First-principles data

Crystal	System	Functional	Remark	Minimum stable charge state [e]
α-Ge	Gd on Ge's site	DD-RSH-CAM	this method missed its lab check	-1